MnNbCl6 (P312), double counting: following, kelvin: 600
functional: PBEsol+DMFT at 600 K, paramagnetic
largest dynamically screened local magnetic moment along a single axis in the paramagnetic phase (DMFT): 4.8 μ_B
largest equal-time local moment along one axis in DMFT: 4.85 μ_B